| formula | space group | system | theory | remark | result |
|---|---|---|---|---|---|
| LiCuHfSe3 | Cmc21 | - | r2SCAN | - | electron effective mass 0.64 m_e |
| Na2SrSe2 | P-3m1 | - | r2SCAN+rVV10 | with a line 85% as strong at 138 cm⁻¹ | frequency of the strongest Raman line 93 cm⁻¹ |
| Rb2HgO2 | R-3m | - | r2SCAN | - | density 4.47 g/cm³; energy above competing phases 56 meV/atom |
| ScTi3C4 | R-3m | - | r2SCAN | - | density 4.58 g/cm³; cohesive energy 6.87 eV/atom; states at Fermi level 0.252 per eV per atom |
| SbCl3 | Pnma | - | HSE06 | - | theoretical band gap 4.56 eV |
| CdSb8As | R-3m | - | r2SCAN+rVV10 | - | theoretical band gap 0.00 eV |
| ordered Cs1.5Na0.5O | R-3m | - | HSE06 | - | theoretical least direct gap 2.18 eV |
| K3CuMo2O8 | C2/c | compare: mixture | PBEsol | - | volume in PBEsol 16.75 Å³ per atom; formation energy in PBEsol -1.889 eV per atom |
| Si2OI2 | C2/m | - | r2SCAN+D4 | - | formation energy -0.96 eV/atom |
| SrAg2As2 | I4/mmm | - | r2SCAN+rVV10 | - | volume 21.9 Å³/atom |
| CuAsP | P21/c | - | HSE06 | - | theoretical least direct gap 1.42 eV |
| K2TiNiAs2 | P-4m2 | - | r2SCAN+rVV10 | - | magnetic moment 0.00 μB/atom |
| Li7F | R-3m | wavelength: 633, thickness: 10 | r2SCAN+rVV10, for the best-conducting or the mean polarisation | - | energy of the lowest plasmon for the best-conducting or the mean polarisation 6.44 eV |
| Mo2RuB2 | P4/mbm | - | r2SCAN | - | theoretical band gap 0.00 eV |
| SiP2 | P-421m | - | time-dependent LDA | - | main peak of electron energy loss by TDDFT 18.0 eV |
| ZrCl | R-3m | - | r2SCAN+rVV10 | - | width of the hyperbolic range of photon energy 0.00 eV; chroma C* 6; lightness L* 66; redness a* -1; yellowness b* -6; share of sunlight that a flat surface absorbs 65 % |